Calculated properties

| Crystal | Space group | System | Theory | Result |
|---|---|---|---|---|
| Sr2MgWO6 | I4/m | (100) surface, 11.1 Å film | GGA-PBEsol | mean nearest-neighbor separation 2.004 Å; height difference between the highest and lowest nuclei in the film 10.62 Å; shortest interatomic distance 1.810 Å |
| VWSi4(010) slab | Cmmm, orthorhombic | film 7.8 angstroms in thickness | PET-OMAD-S (machine-learned potential) | surface energy γ 2.46 J/m^2 |